First-principles data

At the HSE06 level, interstitial Ta in zinc-blende GaAs (space group F-43m) (in its lowest form at each charge) shows a trace of the relaxation volume tensor for q = +2, EF at the VBM of 16.6 Å^3, a ΔV_rel (q = +2, EF = EC) of 54.1 Å^3, a dΔE_f/dε for (001) in-plane biaxial strain (positive in tension), q = +2, εF = 0 at the VBM of -86 meV/% and a first derivative of the defect formation energy with respect to tensile strain, [110] uniaxial stress, q = +2, Fermi level pinned at the top of the valence band of -42 meV/%.
At the DD-r2SCAN level, an Al–Zr defect pair (Al_La–Zr_La) in hexagonal lanthanum sesquioxide (most favourable atomic arrangement for each defect charge) (remark: not checked against measurements) shows a trace of the relaxation volume tensor for q = -1, EF at the VBM of -7.6 Å^3, a ΔV_rel (q = -1, EF = EC) of -8.1 Å^3, a dΔE_f/dε for (001) in-plane biaxial strain (positive in tension), q = -1, εF = 0 at the VBM of 213 meV/%, a lowest slope of formation energy vs. tensile strain among defect orientations, uniaxial stress along [100], charge -1, Fermi level at the valence band maximum of -29 meV/% and a max. dE_f/dε over orientations (uniaxial stress ∥ [100], tensile ε > 0, q = -1, EF = E_VBM) of 76 meV/%.
According to r2SCAN, an Al–N defect pair (Al_Ga–Nᵢ) in hexagonal gallium mononitride (most favourable atomic arrangement for each defect charge) (remark: not checked against measurements) has a trace of the relaxation volume tensor for q = +1, EF at the VBM of 11.1 Å^3, a ΔV_rel (q = +1, EF = EC) of 16.8 Å^3, a dΔE_f/dε for (001) in-plane biaxial strain (positive in tension), q = +1, εF = 0 at the VBM of -243 meV/%, a lowest slope of formation energy vs. tensile strain among defect orientations, uniaxial stress along [100], charge +1, Fermi level at the valence band maximum of -103 meV/% and a max. dE_f/dε over orientations (uniaxial stress ∥ [100], tensile ε > 0, q = +1, EF = E_VBM) of -40 meV/%.
According to DD-r2SCAN, an Ag–vacancy defect pair (Ag_Zn–V_S) in zincblende zinc monosulfide (most favourable atomic arrangement for each defect charge) (remark: not checked against measurements) has a trace of the relaxation volume tensor for q = -1, EF at the VBM of -23.5 Å^3, a ΔV_rel (q = -1, EF = EC) of -33.4 Å^3, a dΔE_f/dε for (001) in-plane biaxial strain (positive in tension), q = -1, εF = 0 at the VBM of 94 meV/%, a lowest slope of formation energy vs. tensile strain among defect orientations, uniaxial stress along [110], charge -1, Fermi level at the valence band maximum of 41 meV/% and a max. dE_f/dε over orientations (uniaxial stress ∥ [110], tensile ε > 0, q = -1, EF = E_VBM) of 55 meV/%.
At the HSE06 level, a La–Mg defect pair (La_Hf–Mg_Hf) in hafnium zirconate (space group Pc) (chemically ordered alloy, most stable configuration at every charge state) (remark: not checked against measurements) shows a trace of the relaxation volume tensor for q = -1, EF at the VBM of 12.5 Å^3, a ΔV_rel (q = -1, EF = EC) of 10.8 Å^3, a dΔE_f/dε for (001) in-plane biaxial strain (positive in tension), q = -1, εF = 0 at the VBM of -150 meV/% and a first derivative of the defect formation energy with respect to tensile strain, [100] uniaxial stress, q = -1, Fermi level pinned at the top of the valence band of 43 meV/%.
At the r2SCAN level, interstitial Fe in 3C-SiC (space group F-43m) (in the lowest form on its migration path) (remark: not checked against measurements) shows a trace of the relaxation volume tensor for q = +2, EF at the VBM of 6.4 Å^3 and a ΔV_rel (q = +2, EF = EC) of 5.5 Å^3.
At the HSE06 level, a Nb–Sc defect pair (Nb_Zr–Sc_Zr) in monoclinic zirconium(IV) oxide (space group P2₁/c) (most favourable atomic arrangement for each defect charge) (remark: not checked against measurements) shows a relaxation volume of the defect with charge 0 of -4.4 Å^3, a biaxial strain coefficient of the formation energy, (001) plane, tensile strain positive, charge state q = 0 of 86 meV/% and a strain coefficient of the formation energy for uniaxial stress along [100], tension positive, charge state q = 0 of 26 meV/%.
At the r2SCAN level, a F–Fe defect pair (F_O–Fe_Ga) in beta-gallium sesquioxide (most favourable atomic arrangement for each defect charge) (remark: not checked against measurements) shows a relaxation volume of the defect with charge 0 of 5.1 Å^3.